LDA run on Ga2SiSe (space group I-42d), (100) biaxial strain, ε = -0.5% finished: mean atomic volume = 22.5 Å³ per atom
HSE06 run on InGa4N2As3 (space group R3m), pressure: 6 GPa finished: mean atomic volume = 17.8 Å³ per atom
r2SCAN run on Pt-Cu-In compound Pt2CuIn (space group I4/mmm) finished: mean atomic volume = 15.4 Å³ per atom
SevenNet-l3i5 (machine-learned potential) run on barium thallium tantalum oxide (Ba2TlTaO6) (space group Fm-3m) finished: mean atomic volume = 15.6 Å³ per atom